A Co interstitial in monoclinic hafnium oxide (space group P2_1/c, No. 14) (N↑ − N↓ equivalent to 1 μB at q = 0 and 0 μB at q = -1) was studied in HISS (remark: a lower electronic state was found; the host also self-traps holes; such values missed their lab check), where its photoluminescence linewidth at 0 K for recombination of a valence-band hole with the defect in charge state -1 equals 0.50 eV.